At the HSE06 hybrid DFT level, monoclinic Al1 Cu2 Ir1 (P2/m) shows a calculated band gap of 0.00 eV. At the r2SCAN meta-GGA level, W5Mo3 (P-4m2) shows a resistivity from phonons at 300 K (in the basal plane) of 14.61 μΩ cm, a resistivity from phonons at 300 K (along c) of 15.32 μΩ cm, an electron-phonon coupling constant λ of 0.278 and an electrons' mean free path at 300 K of 10.41 nm. According to PET-OMat-S+D3(BJ) (machine-learned potential), K2TiH6 (P-62m) has an elastic constant C44 of 32.09 GPa, a Poisson's ratio (Hill average) of 0.159, a longitudinal speed of sound in a polycrystal of 6.439 km/s, a transverse speed of sound in a polycrystal of 4.101 km/s and an elastic Debye temperature of 602.2 K. According to rSCAN, In2AlGaSbAs3 (Cm) (remark: doubtful: it includes the strain energy of another functional's geometry) has an energy of formation of -0.39 eV per atom. According to r2SCAN meta-GGA, tetragonal Ag2 Ir5 (I4/mmm) has a lowest optical phonon at the zone centre (negative if imaginary) of 59.45 cm⁻¹. According to DFT (PBEsol), tetragonal In1 Na1 Te2 (I-42d) (remark: doubtful) has a mean electronic relative permittivity of 6.413 and a long-wavelength refractive index (mean over directions) of 2.532. According to DFT-LDA, trigonal Al2 Cu1 Pt3 Y2 (P3m1) has a volume of 17.6 Å³ per atom. According to DFT (PBEsol), monoclinic As2 Eu1 Sb2 Sr1 (Pm) has a density of 6.637 g/cm³, a mean distance to the nearest neighbour of 2.897 Å, a lattice constant a of 4.348 Å, a lattice constant b of 4.230 Å, a lattice constant c of 8.861 Å and a β of the conventional cell of 103.7 °. At the mBJ level, tetragonal As4 Ge1 Mg2 Sn1 (I-4) shows a mean electron mass of 0.14 electron masses. According to DFT (PBEsol), tetragonal Ag1 Ge1 In1 Se4 (I-4) (remark: doubtful) has a static permittivity of 13.2. At the DFT (PBEsol) level, tetragonal silver hexafluorotantalate (AgTaF6) (P42/mcm) (remark: without LO-TO splitting) shows a top optical phonon of 676 cm⁻¹. At the DFT (PBEsol) level, tetragonal Al4 As2 P1 Sb1 (I-4) (remark: doubtful) shows a mean electronic relative permittivity of 10.00, a mean lattice thermal conductivity at 300 K of 28.53 W/(m K), a lattice thermal conductivity across the c axis at 300 K of 29.92 W/(m K), a lattice thermal conductivity along the c axis at 300 K of 25.76 W/(m K), a mean lattice thermal conductivity at 300 K with a single isotope of each element of 28.92 W/(m K) and a long-wavelength refractive index (mean over directions) of 3.163. According to DFT (PBEsol), hexagonal Ge2 P1 Ta6 (P-62m) has an energy of formation of -0.49 eV per atom. At the r2SCAN meta-GGA level, rhombohedral Ba1 Ca1 F2 (R-3m) (ε_[11-20] = -0.8%, uniaxial) shows a lowest optical phonon at the zone centre (negative if imaginary) of 108.9 cm⁻¹. At the MACE-MPA-0 (machine-learned potential) level, trigonal Rb4 S1 Se3 (P3m1) shows a bulk modulus of 15 GPa. According to HSE06 hybrid DFT, CdHg3Se3Te (Cm) has an energy of formation of -0.39 eV per atom. According to DFT-LDA, cubic Ba2 Ce1 O6 Ru1 (Fm-3m) has a density of states within about 0.2 eV of the Fermi level of 0.485 states/eV per atom, a spin polarisation near the Fermi level of -54.33 % and a largest spin moment on one atom of 1.081 μB. According to rVV10, trigonal Hf1 S2 Se4 W2 (P3m1) has an energy of formation of -0.65 eV per atom. According to r2SCAN meta-GGA, rhombohedral Cd3 Se2 Te3 Zn2 (R3m) has an energy of formation of -0.61 eV per atom. At the PBEsol+D3(BJ) level, KAgBr2 (P4/nmm) (remark: without LO-TO splitting) shows a top optical phonon of 194 cm⁻¹. At the DFT-LDA level, trigonal Hf1 S4 Zr1 (P-3m1) shows an energy of formation of -1.70 eV per atom. At the rSCAN level, tetragonal Cs1 H1 I2 (I4/mcm) shows a calculated smallest direct gap of 4.304 eV. At the HSE06 hybrid DFT level, tetragonal Li1 Ni5 (P4/mmm) shows a net moment of 0.62 μB per atom. According to AM05, monoclinic C2 Cr1 N4 Nb4 V1 (Cm) (+3% (100) biaxial strain, out-of-plane dimension fixed) has a density of states within about 0.4 eV of the Fermi level of 0.444 states/eV per atom. According to HSE06 hybrid DFT, tetragonal Cu2 Sb1 Ti1 (P4/mmm) has a volume of 15.5 Å³ per atom. At the PET-OMat-S (machine-learned potential) level, NbTi4Mo (P3m1) shows a bulk modulus of 131 GPa. According to MACE-MPA-0 (machine-learned potential), trigonal Cs2 H6 Sn1 (P-3m1) has a bulk modulus of 14 GPa. At the r2SCAN meta-GGA level, tetragonal zinc carbodiimide (ZnCN2) (I-4m2) (remark: without LO-TO splitting) shows a top optical phonon of 2103 cm⁻¹. According to DFT-LDA, monoclinic Hg1 Pb5 Se6 (C2/m) (remark: doubtful: it includes the strain energy of another functional's geometry) has an energy of formation of -0.42 eV per atom. According to r2SCAN meta-GGA, monoclinic Fr1 H3 K1 Rb1 (C2/m) has a calculated band gap of 2.77 eV. According to DFT-LDA, trigonal As1 Mo4 P7 (P3m1) (remark: doubtful: it includes the strain energy of another functional's geometry) has an energy of mixing from MoAs2 and MoP2 in the P-6m2 structure of 7.959 meV/atom. According to rVV10, Hf2SeS3 (P-3m1) has a volume of 23.6 Å³ per atom.